DFT results

Task: estimate the LAK result for a V_O defect in the TiN(001)–m-HfO2(010)–TiN(001) sandwich (interface #1, 9.5 Å from the electrode's outermost atomic layer, in the monoclinic phase of HfO2, CN = 4 (Hf), 9.4×10¹³/cm²) (remark: one site in one model; not checked against measurements).
Answer: formation energy at the electrode's Fermi level (against O2 molecules) 6.69 eV, scavenging energy to move this site's O into the electrode (negative if favourable) (on an inner site of the electrode's N, which is pushed towards the interface or into it) 6.96 eV, scavenging energy to move this site's O into the electrode (negative if favourable) (in a vacancy of N that the electrode already has) 2.25 eV and energy to move this site's O to the nearer interface (negative if favourable) 0.15 eV